Q: What does r2SCAN give for ordered Ba0.25Sr0.75O2 (Pmm2)?
A: The CBM effective mass is 1.68 m₀.